- C2H9AgN2O2 (space group P21/c): r²SCAN+rVV10 distance to the next valence band 0.00 eV
- ScCeCsS5 (space group Cmcm): r²SCAN+rVV10 electrons per atom (filled shells, Cs 5p) 6.0, band centre from the valence band top (filled shells, Cs 5p) -7.82 eV, electrons per atom (filled shells, Ce 5d) 2.2, electrons per atom (filled shells, Ce 4f) 1.0, band centre from the valence band top (filled shells, Ce 4f) -1.07 eV, electrons per atom (filled shells, Sc 3d) 1.6
- C16H22N2O20P4Zn3 (space group P-1): r²SCAN+rVV10 energy above hull 178 meV/atom, cohesive energy 4.80 eV/atom, density 2.27 g/cm³
- Sn2PdY (space group P4/nmm): r2SCAN nearest neighbours (Pd–Sn) 2.64 Å, nearest neighbours (Y–Sn) 3.02 Å
- USr2NaF8 (space group I4/mmm): r²SCAN+U mean Bader basin volume (Na) 8.9 Å³, mean Bader basin volume (Sr) 16.2 Å³, mean Bader basin volume (U) 18.9 Å³, mean Bader basin volume (F) 15.7 Å³
- TlNO2 (space group P3121): r2SCAN energy above hull 143 meV/atom, cohesive energy 3.57 eV/atom, density 6.34 g/cm³, formation energy with spin-orbit coupling -0.388 eV/atom [experiment: TlNO2 (CsCl type, Pm-3m): density 5.7 g/cm³ (single crystal, displacement in xylene); TlNO2 (cubic, Pm-3m): formation enthalpy -142 kJ/mol (298 K)]
- TcU3Rb2O12 (space group R-3m): HSE06 calculated least direct gap 2.53 eV
- BiF3 (space group Cmcm): r²SCAN+rVV10 mean Bader basin volume (Bi) 16.1 Å³, mean Bader basin volume (F) 11.8 Å³
- TaCrAlO6 (space group P42nm): r²SCAN+U electrons per atom (filled shells, O 2p) 5.0, band centre from the valence band top (filled shells, O 2p) -3.23 eV
- AlRh2Sr2 (space group C2/c): r2SCAN states at the Fermi level per eV per atom of its element (Sr 4d) 0.25, states at the Fermi level per eV per atom of its element (Rh 4d) 0.31, states at the Fermi level per eV per atom of its element (Al 3p) 0.37
- Ca2BiMnO6 (space group Cmc21): r²SCAN+U shifted to the HSE06 gap onset of direct absorption at 1 per μm 3.09 eV, calculated onset above band gap 0.09 eV, onset of direct absorption at 10 per μm 3.51 eV, direct absorption at 589 nm 0.00 per μm, efficiency of an ideal solar cell 0.5 μm thick by direct absorption 3.5 %
- WV2 (space group P-3m1): r2SCAN interband ε2 (3 eV) 19, interband ε2 (5 eV) 16
- SnHgBaS4 (space group Pnn2): r²SCAN+rVV10 shifted to the HSE06 gap refractive index at long wavelengths 2.33, electronic permittivity 5.45, refractive index at 589 nm 2.47, birefringence at long wavelengths 0.183, birefringence at 589 nm 0.219, Abbe number 13
- Ca2LaTaO6 (space group R-3): r2SCAN bulk modulus 134 GPa
- Hf5CaN6 (space group C2/m): r2SCAN mean Bader basin volume (Ca) 10.1 Å³, mean Bader basin volume (Hf) 11.2 Å³, mean Bader basin volume (N) 12.7 Å³
- Ba2Pd6PtSb (space group C2/m): r2SCAN mean Bader charge (Ba) 1.35 e, mean Bader charge (Pd) -0.38 e, mean Bader charge (Pt) -0.70 e, mean Bader charge (Sb) 0.31 e